DFT results

With PBE0-D3(BJ)//ωB97X-D3(BJ), we obtain for the gas-phase protolysis TaCp(CO)4 + HCOOH → Ta(HCOO)(CO)4 + CpH (remark: the same calculation in ωB97M-V missed its lab check on activation energies) an enthalpy barrier at 298 K with respect to the free reactants on the singlet potential energy surface of 134.8 kJ mol⁻¹. Calculations on a Zn atom (bonded to 4 O; 1.46 Å from the defect) at an O vacancy with one H 3.9 Å away (charge -1; as H on metal; the missing O was bonded to 1 In, 2 Ga and 1 Zn; the metals nearest to the vacant site are Zn at 1.5 Å, Ga at 1.8 Å, Ga at 2.1 Å, Zn at 2.6 Å and In at 3.6 Å) in amorphous oxide with a metal composition of In:Ga:Zn = 2:3:1 with r2SCAN meta-GGA (remark: such values missed their lab check; a learned potential made the glass; metals trap two of the electrons, and in HSE06 such forms are almost never as stable as charge +1) yield a nuclear quadrupole coupling constant C_Q of ⁶⁷Zn of 6.3 MHz and an asymmetry η_Q of the quadrupole coupling tensor of 0.27. Calculations on an O atom (neighbours Ga at 1.85 Å (which has 4 O), Ga at 1.94 Å (4 O), Ga at 2.00 Å (5 O), Zn at 2.13 Å (4 O); 3.28 Å from the defect) at an O vacancy (charge +2; the missing O was bonded to 2 Ga and 1 Zn; nearest metals Ga at 2.7 Å, Ga at 3.2 Å, Ga at 3.3 Å, Zn at 3.4 Å and Ga at 3.5 Å) in a-GaZnO (Ga:Zn = 1:1) with LAK ΔSCF on r2SCAN geometries (remark: not checked against measurements; a learned potential made the glass; includes a lasting rearrangement of the glass; without the cell's charged background, about 0.2 eV higher per unit of positive charge) yield an O 1s binding energy relative to the average for oxygen in the defect-free film of 0.99 eV. Calculations on the band of the In-O stretch of OH bonded to In (one mode per cell) at the reacting site after the step In-O-H* + HfCl4 → In-O-HfCl3* + HCl (earlier: InMe3 binds at O-H and loses Me as CH4, then H2O replaces the grafted group's Me with OH, releasing CH4 (twice)) on α-cristobalite SiO2(101) with 4.9 single silanols per nm² (1.6 nm² cell) with DFT (PBEsol) (remark: not checked against measurements; another conformer than in r2SCAN+rVV10; the product may have lower forms) yield an infrared band strength per cell for out-of-plane polarisation of 0.7 km/mol. With r2SCAN with HSE06 band edges, we obtain for a substitutional platinum impurity at the silicon site (Pt(Si)) in hafnon (HfO4Si) (remark: such peaks were too low in GaN) a PL peak position for radiative electron capture by the 0 charge state of 2.52 eV. Calculations on an O atom (neighbours Ga at 1.81 Å (which has 4 O), Ga at 1.83 Å (4 O)) in amorphous-phase Ga2O3 (quenched sample no. 5, free of defects, convolved with a 1 eV broadening function, energies calibrated on the observed peak of ZnO) with r2SCAN with half a core hole (remark: not checked against measurements; a learned potential made the glass) yield a X-ray absorption cross-section σ at O K-edge peak 1 of 3 of 1.20 Mb, an O K-edge absorption cross section at the 2nd of 3 peaks of 0.89 Mb and an O K-edge XANES peak cross-section (peak 3 of 3) of 0.43 Mb. Calculations on a Zn atom (neighbours O at 2.00, 2.02, 2.04 and 2.17 Å; H at 1.67 Å; nearest metal Ga at 2.89 Å; 1.67 Å from the defect) at interstitial H (charge -1; as H on metal; nearest metals Zn at 1.7 Å, In at 1.8 Å, Ga at 2.8 Å, Ga at 2.9 Å and Ga at 3.4 Å) in amorphous oxide with a metal composition of In:Ga:Zn = 1:4:1 with HSE06 on r2SCAN geometries (remark: such values missed their lab check; a learned potential made the glass; usually not the lowest form at this charge; the sign means little, as η is near 1) yield a nuclear quadrupole coupling constant C_Q of ⁶⁷Zn of 15.5 MHz and an asymmetry η_Q of the quadrupole coupling tensor of 1. With rev-vdW-DF2, we obtain for the band of the symmetric Mo-C stretch of C bonded to three Mo and O (one mode per cell) at the reacting site after the step W(CO)6 → W(CO)5* + CO* on adsorbate-free Mo(110) (simulation cell of 1.1 nm²) (remark: the product may have lower forms) an average interatomic distance in the bonds that stretch of 2.109 Å. With DD-PBE0 on HSE06 geometries, we obtain for the lanthanum-fluorine pair (La(Zr)–F(O)) in m-O2Zr (charge +1, spin 1/2, on the O site with 3 Zr at a mean 2.09 Å, about C1 symmetry, nucleus: La with 6 O at 2.29 to 2.44 Å and 1 F at 2.32 Å, part of the defect, 2.36 Å from the atom with the most spin) (remark: a lower, rearranged state exists; the isotropic part lacks core polarization) an isotropic hyperfine constant a_iso of ¹³⁹La of 114 MHz and an axial component T of the ¹³⁹La A-tensor (A∥ = a_iso + 2T) of 39.5 MHz. Calculations on a C atom (in C2H5Zn; bonded to 3 H and C) of the adsorbed product of the step ZnEt2 → ZnEt* + Et* on adsorbate-free Ag(111) (areal coverage of 0.87 per square nanometer) with RPBE ΔSCF on r2SCAN+rVV10 geometries (remark: not checked against measurements; the product may have lower forms; a charge-transfer final state, so the main line may lie higher) yield a C 1s core-level shift vs. C bonded to 3 H and C in gaseous DEZ (adsorbate-free surface work function added) of -1.53 eV. Calculations on α-Ga2O3 (R-3c) with 1.04 at.% of the O sublattice occupied by H (6.5×10^20 cm^-3) (neutral dopants in a periodic supercell, undoped r2SCAN lattice parameters, without SOC) with TASK on r2SCAN geometries (remark: not checked against measurements) yield a Fermi-surface band velocity as a fraction of the undoped band's, corrected for folding by the dopant superlattice of 0.86, an unfolded spectral weight at the Fermi wave vector k_F of 85 %, a H band character at E_F of 0.4 % and a wavefunction weight of the undoped band on the replaced atom at k_F of 0.5 %. Calculations on Al(CH3CH(CH2)CH3)Cl2* decomposition to Al(CH3CH(CH2)CH3)Cl* + Cl* over the Al/Ru-terminated (110) surface of RuAl with harmonic transition-state theory on rev-vdW-DF2 (remark: this method missed its lab check on barriers) yield a log10 k_fwd (s⁻¹) at 200 °C of 10.5, a log10 k_fwd (s⁻¹) at 300 °C of 10.9, a log10 k_fwd (s⁻¹) at 400 °C of 11.2, a 300 °C reverse rate constant per site at unit coverages, log10(k/s⁻¹) of 11.4 and a base-10 logarithm of the reactive sticking coefficient at 300 °C of 0.0. With harmonic transition-state theory on r2SCAN+rVV10//rev-vdW-DF2, we obtain for the reaction CH3C(CH)OH* → CH3C(CH)O* + H* on Al/Cu-terminated η2-CuAl(001) (axes b < c < a) (remark: the same calculation in rev-vdW-DF2 missed its lab check on barriers) a log10 k_fwd (s⁻¹) at 200 °C of 8.8, a log10 k_fwd (s⁻¹) at 300 °C of 9.6, a log10 k_fwd (s⁻¹) at 400 °C of 10.1 and a 300 °C reverse rate constant per site at unit coverages, log10(k/s⁻¹) of 0.7. Calculations on AsB (F-43m, no. 216) (one-dimensional strain normal to (110), laterally clamped) with HSE06 on r2SCAN geometries (remark: not checked against measurements) yield a uniaxial-strain theoretical strength σ_th (estimated at the strain of the r²SCAN stress peak) of 36.7 GPa. With RPBE//rev-vdW-DF2, we obtain for the reaction WBr5* → WBr4* + Br* on Si-terminated tetragonal WSi2(112) precovered with 6.4 Cl per nm² (1.24 nm² cell) (remark: the layer has a lower arrangement that the search missed; the surface itself rearranges; the layer rearranges into a higher form than its reference, and a lower one may exist; may include a further rebuilding of the surface; it binds differently on the clean surface) an E_TS(covered) − E_TS(clean), both relative to the gas phase of 2.75 eV. Calculations on the reaction O-H* + O-AlMe(OiPr)* → (O)2Al(OiPr)* + CH4 (later ligand exchange; following O-H* + AlMe2(OiPr) → O-AlMe(OiPr)* + CH4; the grafted Al is bonded to one O and one OH of the surface) on hydroxylated monoclinic HfO2(-111), with 2.3 terminal OH and 2.3 bridging OH per nm² (1.31 nm² cell) with RPBE//r2SCAN+rVV10 (remark: r2SCAN+rVV10 missed its lab check on barriers) yield an activation energy of 1.75 eV and a backward barrier from the adsorbed products of 1.05 eV. Calculations on the gas-phase reaction of Mo(N(CH3)2)4 with HI to form Mo(N(CH3)2)3I and HN(CH3)2 with ωB97M-V//ωB97X-D3(BJ) (remark: this method missed its lab check on transition metals' reaction enthalpies) yield a 298 K reaction enthalpy of -70.7 kJ mol⁻¹, a reaction Gibbs energy Δ_rG at 100 °C and 1 bar of -86.2 kJ mol⁻¹, a reaction Gibbs energy Δ_rG at 200 °C and 1 bar of -90.1 kJ mol⁻¹, a reaction Gibbs energy Δ_rG at 300 °C and 1 bar of -93.9 kJ mol⁻¹ and a reaction Gibbs energy Δ_rG at 400 °C and 1 bar of -97.5 kJ mol⁻¹. Calculations on N on O's site next to Zn on Al's site in alpha-Al2O3 (R-3c) (in its lowest form at each charge) with HSE06 hybrid DFT (remark: the pair may not be bound; the supercell may bias an open shell's anisotropy; its two charges lie on unlike sites or axes; not checked against measurements) yield a Fermi level above E_V at which the stable charge state changes between -1 and -2, for a hydrostatic volume change of -1.5% of 3.829 eV, a Fermi level above E_V at which the stable charge state changes between -1 and -2, for a hydrostatic volume change of +1.5% of 3.714 eV, a defect level E(-1/-2) − E_v, (001) biaxial strain of -2% of 3.841 eV, a defect level E(-1/-2) − E_v, (001) biaxial strain of +2% of 3.501 eV, an ε(-1/-2) − E_VBM for the lowest-energy orientation under [100] uniaxial stress at -1% strain of 3.775 eV and an ε(-1/-2) − E_VBM for the lowest-energy orientation under [100] uniaxial stress at +1% strain of 3.715 eV. Calculations on an O atom (bonded to 3 In and 1 Zn; 3.11 Å from the defect) at interstitial H (charge -1; as H on metal; nearest metals In at 1.9 Å, In at 2.0 Å, In at 2.6 Å, In at 3.2 Å and In at 3.5 Å) in amorphous In-Zn oxide (In:Zn = 1:1) with r2SCAN meta-GGA (remark: not checked against measurements; a learned potential made the glass; usually not the lowest form at this charge; without the cell's charged background, about 0.2 eV higher per unit of positive charge; with the core hole its sign may differ) yield an initial-state ΔBE(O 1s) vs. the O mean in the defect-free film of 0.03 eV and a change in the atom's initial-state O 1s binding energy on introducing the defect of -0.21 eV. Calculations on the aqueous cleavage of the Si-O bond of Si(OH)3-OAs(OH)2 (a cluster model of arsenic-doped oxide) by HF2⁻ with NH4⁺ (microsolvated by 3 additional H2O, c(preassociated etchant) = 1 mol/L, associative path) with B3LYP-D4/C-PCM (remark: this method missed its lab check) yield a Gibbs free energy at 25 °C of the upper point relative to the lower point (points taken from the ωB97M-V barrier) of 41.9 kJ mol⁻¹. With r2SCAN meta-GGA, we obtain for substitutional C on the Ga site at the As-core undissociated 60° dislocation in AsGa (F-43m, no. 216) (Burgers vector 1/2⟨110⟩, line along ⟨110⟩, glide plane (111), core structure: glide set, with a 5/7 ring and a single period, one defect per 16.0 Å of line) (remark: this method missed its lab check in Si; includes the potential of a charged line, which depends on the cell) a defect–dislocation interaction energy at defect charge q = +1, with attraction counted as positive of 1.33 eV. With rev-vdW-DF2, we obtain for the reaction CH3OH* → CH3* + OH* on Rh(111) precovered with 1.3 acac per nm² (1.57 nm² cell, acac: acetylacetonate) (remark: this method missed its lab check on clean surfaces' barriers; the clean surface's cell may differ in width) an E_TS(covered) − E_TS(clean), both relative to the gas phase of -0.07 eV. Calculations on the gas-phase dissociative electron attachment e⁻ + RhCp(vtms)(CO) → RhCp(vtms)⁻ (rearranged) + CO (vtms: vinyltrimethylsilane) with B2GP-PLYP-D3(BJ)//ωB97X-D3(BJ) (remark: not checked against measurements) yield a 0 K thermochemical threshold energy of 1.03 eV. With r2SCAN meta-GGA, we obtain for Al3Sc (Pm-3m, no. 221) (L12, balanced biaxial stretching of the (110) plane (equal strains), normal direction free to relax) a lowest phonon frequency at 8% biaxial strain (small-supercell wavevectors, translational modes excluded, negative if imaginary) of 3.13 THz and a lowest phonon frequency at 12% biaxial strain (small-supercell wavevectors, translational modes excluded, negative if imaginary) of 0.96 THz. With HSE06 hybrid DFT, we obtain for interstitial O near the interfaces of ZrO2 over SiO2 on Si(001) (0.2 Å into the amorphous SiO2 from interface 3, the second interface of SiO2 with ZrO2, bonded to 1 O + 2 Zr at charge 0, bonded to 2 Zr at charge -2) (remark: one site in one model; the defect moves or rebonds away from this site; its depth differs with its charge) a spin-only total magnetic moment of the supercell, charge state -2 of 0.00 μB, a shortest bond length of the O atom, to Zr, charge state -2 of 1.912 Å and an intrinsic atomic orbital charge, O atom, q = -2 of -0.69 e. Calculations on [Pt(C2H8N2)(OH)4] in aqueous solution (octahedral, singlet, ligand bound by 2 amine N; ligand, in any protonation state: ethylenediamine) with ωB97M-V/SMD//B3LYP-D4 with no outer waters yield a Pt–N(amine) Wiberg bond index of 0.41, a lowest Pt–OH Wiberg bond index of 0.46 and a greatest Wiberg bond index from Pt to a hydroxido ligand of 0.48. With r2SCAN molecular dynamics, we obtain for the recoil ejection of GaF from the surface of GaN(10-10), with one F on each top Ga and one H on each top N (kick along the outward normal to the group GaF as a whole, which has 3 Ga-N bonds to the surface and whose Ga lies 1.60 Å below the highest atom, 0.99 nm² cell at 0 K) (remark: not checked against measurements; the threshold for a recoil of one of its atoms alone could be quite different) a minimum recoil energy for ejection of 10.9 eV and a ratio of the threshold recoil energy T_th to the fixed-atom removal energy E_rem of 1.62. With r2SCAN+rVV10, we obtain for CF adsorbed on bare anatase TiO2(101) (coverage 0.86 per nm², reacted: split into CO (with O from the surface, on Ti) and F (on Ti), 1 C-F bond opened) (remark: not checked against measurements; electrons probably enter the slab's conduction band, so it's sensitive to the cell and method; other products may be lower) a reactive adsorption energy E_ads vs. gas-phase adsorbate (more negative = stronger binding) of -4.44 eV. With r2SCAN meta-GGA, we obtain for Ge substituting for Al at the (101)[010] symmetric tilt grain boundary in θ-CuAl2 (substituting for Al 2.4 Å from the boundary plane, one solute atom per 0.92 nm²) (remark: not checked against measurements; a lower structure of the clean boundary exists) an energy change on moving the solute from a substitutional site in bulk CuAl2 to the segregation site of -0.04 eV. With HSE06 ΔSCF on r2SCAN+rVV10 geometries, we obtain for a Ta atom (bonded to 5 Cl, and to 2 N of the surface) of intact adsorbed TaCl5 on bare AlN(10-10) (coverage 1.08 per nm²) (remark: its lab check passed, but had no case like this; partly dissociated, with a bond stretched by over 18%; its calibration, in a metal, may not carry over; at best metastable, as a reacted form is lower; less sure, as electrons probably drifted into a level that the hole pulls down; less sure for a transition metal in a compound) a Ta 4f7/2 core ionization energy (relative to the vacuum level of the surface with no adsorbate, calibrated using one experimental peak) of 31.41 eV. Calculations on an I atom (bonded to 4 Ta of the surface; one of 2 alike) of reacted SiH2I2 (split into SiH (on Ta), H (on Ta) and 2 × I (on Ta)) on adsorbate-free Ta(110) (areal coverage of 0.81 per square nanometer) with PBEsol ΔSCF on r2SCAN+rVV10 geometries (remark: not checked against measurements; other products may be lower) yield an I 3d5/2 binding energy shift relative to I bonded to Si in gas-phase SiH2I2 (work function of the adsorbate-free surface added) of -1.33 eV. Calculations on an O vacancy near the interface of amorphous SiO2 on one-layer MoS2 (d = 3.5 Å from interface 2 into a-SiO2, local coordination 2 × Si) with HISS (remark: one site in one model; one charge is only metastable; includes a wider rearrangement of the stack; not converged with the cell's size; the same calculation in HSE06 missed its lab check) yield an energy separation from the monolayer MoS2 VBM up to the (+1/0) transition level of -0.02 eV.